* cubic ZnTe, interstitial H atom (H_i), defect charge -1, concentration 1e20 cm⁻³, carrier-phonon scattering not included: r2SCAN + T-matrix and Boltzmann transport (remark: this method missed its lab check on dopants that give free carriers; the defect's scattering is probably a little low; rough, as an atom is too loosely held to be harmonic) reduction in lattice thermal conductivity at 300 K 61 %, extra thermal resistivity at T = 300 K 85 m K/kW